DFT-r2SCAN predicts that the (10$\bar{1}$0) face of Ti$_3$Mo$_3$Ge$_2$Si (space group No. 189) (film 18.1 angstroms in thickness) has an E$_{surf}$ of 2.17 J/m².
SevenNet-l3i5 (machine-learned potential) predicts that the (100) face of LaNiSiN (space group No. 129) (film 7.6 angstroms in thickness) has an E$_{surf}$ of 0.94 J/m².
MS1 predicts that the (100) surface of ZrS (space group P4/nmm) (8.9 Å film) (remark: doubtful: it includes the strain energy of another functional's geometry) has an E$_{surf}$ of 1.19 J/m².
DFT-PBEsol predicts that the (100) face of RbLiWO$_4$ (space group No. 82) (film 8.6 angstroms in thickness) has an E$_{surf}$ of 0.29 J/m².
HSE03 predicts that the (110) surface of HfZr4N (space group P-1) (11.1 Å film) (remark: doubtful: it includes the strain energy of another functional's geometry) has an E$_{surf}$ of 1.92 J/m².
PET-MAD-S 1.6 (machine-learned potential) gives the (010) surface of MgPd6Ag5 (space group Cmmm) (6.0 Å film) an E$_{surf}$ of 1.26 J/m².
MACE-MPA-0 (machine-learned potential) predicts that the (100) face of BaPt$_2$Ga$_2$ (space group No. 129) (film 4.4 angstroms in thickness) has an E$_{surf}$ of 0.64 J/m².
DFT-PBEsol gives the (11$\bar{2}$0) face of VTi$_3$C$_3$N (space group No. 160) (film 4.5 angstroms in thickness) an E$_{surf}$ of 3.72 J/m².
DFT-HSE06 predicts that the (110) face of Pd$_2$B (space group No. 58) (film 3.5 angstroms in thickness) (remark: doubtful: it includes the strain energy of another functional's geometry) has an E$_{surf}$ of 1.35 J/m².
DFT-HSE06 predicts that the (110) face of Ba$_4$AsSe$_2$ (space group No. 63) (film 8.7 angstroms in thickness) (remark: doubtful: it includes the strain energy of another functional's geometry) has an E$_{surf}$ of 0.41 J/m².
DFT-PBEsol predicts that the (100) face of Mg$_4$Zr$_5$ (space group No. 139) (film 14.1 angstroms in thickness) has an E$_{surf}$ of 1.62 J/m².
r²SCAN+rVV10 gives the (10$\bar{1}$0) face of Pd$_6$Ge$_2$As (space group No. 189) (film 11.9 angstroms in thickness) an E$_{surf}$ of 1.68 J/m².
MACE-MPA-0 (machine-learned potential) predicts that the (110) surface of Cu2O (space group Cmcm) (13.1 Å film) has an E$_{surf}$ of 0.28 J/m².
rVV10+SOC predicts that the (100) face of BaGa (space group No. 139) (film 14.6 angstroms in thickness) (remark: doubtful: it includes the strain energy of another functional's geometry) has an E$_{surf}$ of 0.75 J/m².
DFT-PBEsol predicts that the (110) face of c-BAs (film 22.0 angstroms in thickness) has an E$_{surf}$ of 1.71 J/m².
PET-OMAD-S (machine-learned potential) gives the (010) face of Zr$_2$TiN (space group No. 71) (film 8.1 angstroms in thickness) an E$_{surf}$ of 1.75 J/m².
SevenNet-0 (machine-learned potential) gives the (11$\bar{2}$0) face of VMoMnFeAl (space group No. 160) (film 6.1 angstroms in thickness) an E$_{surf}$ of 2.32 J/m².
DFT-r2SCAN predicts that the (100) face of LaZnSi (space group No. 119) (film 4.2 angstroms in thickness) has an E$_{surf}$ of 1.20 J/m².
DFT (LDA) predicts that the (110) face of ScRh$_4$ (space group No. 87) (film 12.9 angstroms in thickness) (remark: doubtful: it includes the strain energy of another functional's geometry) has an E$_{surf}$ of 3.05 J/m².
DFT-HSE06 gives the (110) face of Nb$_4$W$_3$Mo$_4$ (space group No. 12) (film 4.4 angstroms in thickness) (remark: doubtful: it includes the strain energy of another functional's geometry) an E$_{surf}$ of 3.13 J/m².
DFT (LDA) gives the (110) face of NbMo$_3$ (space group No. 225) (film 11.2 angstroms in thickness) (remark: doubtful: it includes the strain energy of another functional's geometry) an E$_{surf}$ of 3.12 J/m².
DFT-PBEsol predicts that the (11$\bar{2}$0) face of Y$_2$SiSe (space group No. 166) (film 12.1 angstroms in thickness) has an E$_{surf}$ of 1.36 J/m².
SevenNet-0 (machine-learned potential) predicts that the (001) surface of Rb2SrSnTe4 (space group I-42m) (11.9 Å film) has an E$_{surf}$ of 0.28 J/m².
DFT (LDA) gives the (100) face of Ti$_2$Bi (space group No. 139) (film 10.2 angstroms in thickness) (remark: doubtful: it includes the strain energy of another functional's geometry) an E$_{surf}$ of 1.54 J/m².
DFT-HSE06 predicts that the (010) face of Ca$_2$Mg$_3$Au$_2$Ga (space group No. 8) (film 4.4 angstroms in thickness) (remark: doubtful: it includes the strain energy of another functional's geometry) has an E$_{surf}$ of 0.86 J/m².
HSEsol gives the (001) face of ScPtIn$_2$ (space group No. 63) (film 15.1 angstroms in thickness) (remark: doubtful: it includes the strain energy of another functional's geometry) an E$_{surf}$ of 1.48 J/m².
PET-MAD-S 1.6 (machine-learned potential) predicts that the (010) face of CsCNSe (space group No. 62) (film 12.7 angstroms in thickness) has an E$_{surf}$ of 0.12 J/m².
GAM predicts that the (110) face of Nb$_5$Cu (space group No. 123) (film 7.0 angstroms in thickness) (remark: doubtful: it includes the strain energy of another functional's geometry) has an E$_{surf}$ of 2.58 J/m².
DFT-HSE06 predicts that the (010) surface of Ta2Mo2C3 (space group C2/m) (6.2 Å film) (remark: doubtful: it includes the strain energy of another functional's geometry) has an E$_{surf}$ of 3.55 J/m².
r²SCAN+SOC predicts that the (11$\bar{2}$0) face of SrAuAs (space group No. 187) (film 6.7 angstroms in thickness) (remark: doubtful: it includes the strain energy of another functional's geometry) has an E$_{surf}$ of 0.86 J/m².
DFT (LDA) predicts that the (001) surface plane of K2RbH2F (space group I4/mmm) (8.4 Å film) (remark: doubtful: it includes the strain energy of another functional's geometry) has an E$_{surf}$ of 0.21 J/m².
EAM (force field) predicts that the (311) face of L12 TiPd$_3$ (film 5.8 angstroms in thickness) has an E$_{surf}$ of 1.72 J/m².